formula, system, method, remark, "energy of reaction per H for incorporation of H from H2 gas into the vacancy, q = 0 before and +1 after filling, EF at CBM (negative = exothermic) [eV]", "energy of reaction per H for incorporation of H from H2 gas into the vacancy, q = +2 before and +1 after filling, EF at CBM (negative = exothermic) [eV]"
hydrogen–vacancy complex (one H in V_O) in low-density amorphous InGaZnO4 with ρ = 4.75 g/cm³, averaged over 5 sites with neighbourhood 2 In + 1 Ga, HSE06, a learned potential made the glass; not checked against measurements, -0.01, -1.00